Calculations on the aqueous cleavage of the Si-N bond of Si(NH2)F2-N(SiH3)2 (a cluster model of silicon nitride) by water (helped by NH3) (3 further explicit waters, etchant at 1 mol/L, associative path) with PBE0-D3(BJ)/SMD//B3LYP-D4 (remark: this method missed its lab check) yield a ΔG (separated reactants → TS4, Si–O bond forms, T = 25 °C) of 8.7 kJ mol⁻¹, a ΔG(separated reactants → adduct Int4) at 25 °C of -15.7 kJ mol⁻¹, a G(fifth intermediate, adduct) − G(separated reactants) at 25 °C of -28.7 kJ mol⁻¹, a G(TS6) − G(separated reactants), H transfer, 25 °C of -5.9 kJ mol⁻¹, a ΔG(isolated reactants → adduct IM6) at 25 °C of -10.8 kJ mol⁻¹ and a Gibbs energy of the seventh transition state relative to the separated reactants, Si-N breaks, 25 °C of -2.9 kJ mol⁻¹.